Simulation summary

Ce₂ZrGeN₅ (Cmc2₁, orthorhombic) was studied in HSE, where its computed band gap equals 0.38 eV. SrLaIr₄ (F4̄3m, cubic) was studied in r²SCAN, where its electron occupation of the 5d subshell per lanthanum atom equals 2.3, its occupied La 5d band center relative to the Fermi level equals -2.85 eV, its electron occupation of the 4f subshell per lanthanum atom equals 0.3, its occupied La 4f band center relative to the Fermi level equals -1.81 eV, its electron occupation of the 5d subshell per iridium atom equals 8.0 and its occupied Ir 5d band center relative to the Fermi level equals -2.54 eV. Within r²SCAN, MgPd₆Sn (P4/mmm, tetragonal) is found to have a real part of the dielectric function at 633 nm of -7.7 and an absorptive part ε2 of the complex permittivity for 633 nm light of 25. potassium calcium carbonate fluoride (KCa(CO₃)F) (P6̄m2, hexagonal) was studied in r²SCAN, where its average Bader volume of K equals 18.6 Å^3, its average Bader volume of Ca equals 11.8 Å^3, its average Bader volume of C equals 3.5 Å^3, its average Bader volume of O equals 15.3 Å^3 and its average Bader volume of F equals 17.7 Å^3.